Simulation summary

PBEsol gives TaAu4 (space group I4/m) a density of states within about 0.4 eV of the Fermi energy of 0.658 states/eV per atom.